First-principles data

CrMoF7 [P-1]
functional: r2SCAN+U+rVV10
energy of formation: -2.84 eV per atom

Be$_2$CON$_2$ [No. 42]
functional: r2SCAN+rVV10
energy of formation: -1.41 eV per atom